{"formula": "GaSn2Bi", "sg": "I-42d, tetragonal", "xc": "MACE-MPA-0 (machine-learned potential)", "mean atomic volume [Å³/atom]": 34}
{"formula": "(11-20)-oriented GaAl3As3Sb surface", "sg": "P3m1, trigonal", "case": "4.1 Å film", "xc": "MS-PBEl", "E_vac − E_VBM [eV]": 5.6}
{"formula": "Nb2CuCS2", "sg": "P3m1, trigonal", "case": "neutral Cu_S defect (6-fold site), 24-atom cell", "xc": "TM", "DOS within ~0.4 eV of E_F [states/eV per atom]": 0.298}
{"formula": "clinohedrite (CaH2ZnSiO5)", "case": "N_O defect (site 5 of 5), 1 in 20", "xc": "GW (G0W0@HSE06)", "remark": "doubtful", "theoretical largest gap near E_F [eV]": 3.984}